DFT results

When the second intermediate in the aqueous cleavage of the Nb-O bond of NbO(OH)2-ONbO(OH)2 (a cluster model of Nb2O5) by HF2⁻ (3 further explicit waters, etchant at 1 mol/L, a path on which the metal first binds the new group; at this point: with the bond whole and a new group other than water on the metal) is calculated with ωB97M-V/SMD//B3LYP-D4, the WBI(Nb–O_leaving) is 0.88.